Calculated properties

[HSE06] Si dangling bond (backed by three N) near the interface of SiO2 on Si3N4 (model 2), at a depth of 5.4 Å in amorphous Si₃N₄ from interface 1 (remark: one site in one model; the defect moves or rebonds away from this site; this method missed its lab check): +1/-1 CTL referenced to the VBM of amorphous Si₃N₄ = 1.55 eV, EC − Et (+1/-1, a-Si₃N₄) = 2.89 eV, +1/-1 CTL referenced to the VBM of amorphous SiO₂ = 4.31 eV, EC − Et (+1/-1, a-SiO₂) = 3.16 eV